1. ordered Sn0.6Si0.3Ge0.1 (space group Imm2): HSE06 mixing energy relative to Sn3Si2 and Sn3Ge2 in the Imma structure 2.799 meV per atom
2. ordered Sn0.6Si0.1Ge0.3 (space group Imm2): optB86b-vdW (remark: doubtful: it includes the strain energy of another functional's geometry) mixing energy relative to Sn3Si2 and Sn3Ge2 in the Imma structure 4.146 meV per atom